tetragonal intermetallic FePd<sub>6</sub>Sn in P4/mmm, tetragonal; r2SCAN; net magnetization 0.00 μB per atom
Sc4GaSiN2 in P-6m2; r2SCAN; volume per atom 15.4 Å³/atom